Calculated properties

Si2CN4 (space group Aea2), substitutional Au impurity at the Si site by r2SCAN (remark: this charge state isn't settled) -> d_min(Au–N), q = -2 2.03 Å, magnitude of the Au displacement from its lattice site for defect charge -2 0.76 Å, d_min(Au–N), q = -3 2.06 Å, magnitude of the Au displacement from its lattice site for defect charge -3 1.11 Å